Computed values

r2SCAN+rVV10 gives a free-standing (-111) film of 5 cation layers cut from monoclinic (P21/c) Hf0.5Zr0.5O2 (Hf and Zr in alternate planes, with 3 HCl taken up on each face per 44 Å² cell) (remark: not checked against measurements) a cation-plane spacing d(1–2), numbered from the outermost plane, mean of top and bottom of 3.154 Å and a cation-plane spacing d(2–3), numbered from the outermost plane, mean of top and bottom of 3.158 Å.
r2SCAN+rVV10 gives a free-standing (110) film of 8 cation layers cut from polar orthorhombic (Pca21) ZrO2 (polar axis c, with 1 × (3 O replaced by 2 N) on each face per 37 Å² cell) (remark: not checked against measurements) a cation-plane spacing d(1–2), numbered from the outermost plane, mean of top and bottom of 1.355 Å, a cation-plane spacing d(2–3), numbered from the outermost plane, mean of top and bottom of 2.104 Å, a cation-plane spacing d(3–4), numbered from the outermost plane, mean of top and bottom of 1.613 Å and a cation-plane spacing d(4–5), numbered from the outermost plane, mean of top and bottom of 2.051 Å.
r2SCAN+rVV10 predicts that a free-standing (110) film of 5 cation layers cut from polar orthorhombic (Pmn21) HfO2 (indexed on a 3.4 × 5.1 × 3.8 Å cell, with 2 × (O replaced by NH) on each face per 47 Å² cell) (remark: not checked against measurements) has a cation-plane spacing d(1–2), numbered from the outermost plane, mean of top and bottom of 2.767 Å and a cation-plane spacing d(2–3), numbered from the outermost plane, mean of top and bottom of 2.843 Å.
r2SCAN+rVV10 gives the 8-cation-layer α-Al2O3(0001) slab (corundum, R-3c) in vacuum (indices based on a 4.8 × 4.8 × 13.0 Å unit cell, +2% in-plane biaxial strain, no adsorbates) (remark: not checked against measurements) a cation-plane spacing d(1–2), numbered from the outermost plane, mean of top and bottom of 1.677 Å, a cation-plane spacing d(2–3), numbered from the outermost plane, mean of top and bottom of 2.211 Å, a cation-plane spacing d(3–4), numbered from the outermost plane, mean of top and bottom of 2.160 Å and a cation-plane spacing d(4–5), numbered from the outermost plane, mean of top and bottom of 2.126 Å.
r2SCAN+rVV10 gives a free-standing (0001) film of 4 cation layers cut from layered hexagonal (P63/mmc) ZnO (orientation given in the axes of a 3.4 × 3.4 × 4.4 Å cell, both faces clean) (remark: not checked against measurements) a cation-plane spacing d(1–2), numbered from the outermost plane, mean of top and bottom of 2.174 Å and a cation-plane spacing d(2–3), numbered from the outermost plane, mean of top and bottom of 2.249 Å.
r2SCAN+rVV10 gives brookite TiO2(100) (Pbca, free-standing slab, 6 cation layers) (orientation given for a 9.2 × 5.4 × 5.1 Å bulk cell, each surface with 1 NH in place of 1 O per 28 Å²) (remark: not checked against measurements) a cation-plane spacing d(1–2), numbered from the outermost plane, mean of top and bottom of 2.286 Å, a cation-plane spacing d(2–3), numbered from the outermost plane, mean of top and bottom of 2.219 Å and a cation-plane spacing d(3–4), numbered from the outermost plane, mean of top and bottom of 2.342 Å.
r2SCAN+rVV10 gives a Pbcn GeO2 (001) slab model (α-PbO2 prototype, 4 cation layers, no substrate) (orientation given in the axes of a 4.3 × 5.3 × 4.8 Å cell, both faces clean) (remark: not checked against measurements; it may have no barrier to the lower form; only metastable) a cation-plane spacing d(1–2), numbered from the outermost plane, mean of top and bottom of 2.315 Å and a cation-plane spacing d(2–3), numbered from the outermost plane, mean of top and bottom of 2.433 Å.